{"formula": "freestanding HfO2 membrane with (112) faces and 8 cation layers, derived from the tetragonal P42/nmc polymorph", "case": "indices for (a, b, c) = (3.6, 3.6, 5.2) Å, 1 NH3(ads) per 36 Å² on each side", "xc": "r2SCAN+rVV10", "remark": "not checked against measurements; it may have no barrier to the lower form; sensitive to the arrangement of H; only metastable", "average cation–NH2 bond length for NH2 coordinated to 1 cation on the lower-vacuum-level face [Å]": 2.03, "mean q_Bader of NH2 bound to 1 cation (face with lower E_vac) [e]": -0.57, "mean bond distance from O to its 3 nearest-neighbor cations at the surface where the vacuum level is lower [Å]": 2.08, "average Bader charge QB of oxygen with 3 neighbouring cations at the face where the vacuum level is lower [e]": -1.31, "average cation–OH bond length for OH coordinated to 1 cation on the lower-vacuum-level face [Å]": 1.96, "mean q_Bader of OH bound to 1 cation (face with lower E_vac) [e]": -0.65}